Computed values

| compound | space group | method | remark | result |
|---|---|---|---|---|
| Co4Ni2Rh3 | C2/m, monoclinic | DFT (r2SCAN) | - | volume per atom 12 A^3/atom |
| Ga6SnZn2 | C2/m, monoclinic | DFT (r2SCAN) | - | maximum ρλ over the transport axes 11.1 ×10⁻¹⁶ Ω m² |
| AuGaZn4 | Imma, orthorhombic | DFT (r2SCAN) | - | unscreened Drude plasma energy 7.29 eV; minimum principal-axis bare plasma energy ħω_p,min 5.55 eV; lowest plasmon energy 12.09 eV; −ε1/ε2 at 633 nm 0.49; total solar absorptance of an opaque surface 21 %; fraction of daylight transmitted by a 10-nm-thick film 12 % |
| Pb4CmF11 | R3m | hybrid DFT (HSE06) | - | computed bandgap 5.8 eV |
| LaMg6Y3 | P21/m, monoclinic | DFT (r2SCAN) | - | principal component of the electric field gradient at the lanthanum site 1.46 ×10²¹ V/m²; lanthanum electric field gradient (EFG) asymmetry parameter 0.68; abs(CQ) for La 7.28 MHz; highest nuclear quadrupole resonance frequency of lanthanum 1.48 MHz |
| Ce2HN2 | P-3m1, trigonal | DFT (r2SCAN) | - | average imaginary part of the interband relative permittivity (800–2500 nm) 2.0 |
| Co4GaGeTi2 | R-3m, rhombohedral | DFT (r2SCAN) | metallic, and in good metals electrons carry most of the heat | bulk-to-shear modulus ratio 1.97; longitudinal wave speed cL 6.36 km/s; shear-wave speed cs 3.50 km/s; mean sound speed 3.90 km/s; Debye temperature 505 K; minimum lattice thermal conductivity κ_min 1.4 W/(m K) |
| CuGa12Mg3 | P4/mmm, tetragonal | DFT (r2SCAN) | - | ratio of absorption cross-section to particle volume for a small sphere suspended in water at wavelengths of 400 to 700 nm 4.1 μm²/μm³; ratio of absorption cross-section to particle volume for a small sphere suspended in water at wavelengths of 700 to 1350 nm 0.82 μm²/μm³ |